Calculated properties

potassium hexafluororuthenate(V) (KRuF6) (R-3) by r²SCAN → ΔE_f -2.36 eV atom⁻¹
TaLi3Se2Te2 (Cmm2) by r²SCAN → ΔE_f -1.00 eV atom⁻¹
KLu2NbO6 (R3) by OFR2 → ΔE_f -3.07 eV atom⁻¹
ScZrRuRh (P4mm) by vdW-DF3-opt2 → ΔE_f -0.83 eV atom⁻¹
As2S2Se (Pnnm) by PET-OMat-S (machine-learned potential) → ΔE_f -0.01 eV atom⁻¹
GaRuMg (Pmmm) by RPA@PBEsol (remark: doubtful: it includes the strain energy of another functional's geometry) → ΔE_f -0.22 eV atom⁻¹
PdAgCo8 (C2/m) by HSE (remark: doubtful: the cell isn't fully relaxed) → ΔE_f -0.12 eV atom⁻¹
MnCd4Se2Te3 (Imm2) by r²SCAN (remark: not the ground state) → ΔE_f -0.64 eV atom⁻¹
Li2RbCs3P2 (Pm) by HSE → ΔE_f -0.38 eV atom⁻¹
ZnGaAlS4 (I-4) by PET-OMAD-S (machine-learned potential) → ΔE_f -0.89 eV atom⁻¹
CoFeMn2Ba2P4 (C222) by r²SCAN (remark: doubtful: a missing or small moment may come from starting with too little spin, or none) → ΔE_f -0.76 eV atom⁻¹
ZnAg2GeTe2Se2 (P1) by GGA-PBEsol → ΔE_f -0.20 eV atom⁻¹
AgZrHf (I4mm) by r²SCAN → ΔE_f -0.11 eV atom⁻¹
La2CuZnN (P4/mmm) by LAK (remark: doubtful: it includes the strain energy of another functional's geometry) → ΔE_f -0.58 eV atom⁻¹
Ta2CSn (R-3m) by r²SCAN+SOC → ΔE_f -0.36 eV atom⁻¹
KHSe (R3m) by RPA@r²SCAN (remark: doubtful: it includes the strain energy of another functional's geometry) → ΔE_f -0.82 eV atom⁻¹ [measured: KHSe (R-3m): formation enthalpy = -35.9 kcal/mol (298 K)]